We ran HSE06 on SrSe4 (space group Cmmm, #65) (remark: doubtful: it relaxed to a cell whose proportions differ from the given one's by over 8%) and found that its E_f is -0.70 eV/atom.
We ran BEEF-vdW on Ni2NbCd (space group P4/mmm, #123) and found that its E_f is -0.07 eV/atom.